## W(110) (clean surface), tetrakis(tert-butoxo)hafnium adsorbed on a full inhibitor layer of ethanol (bound by EtOH → C2H5O* + ½ H2; 6.7 per nm²), 1.48 nm² cell
transition-state theory on r2SCAN+rVV10 results
remark: not checked against measurements; with estimated vibrations
log10(k_des/s⁻¹) for molecular desorption at 150 °C: 12.8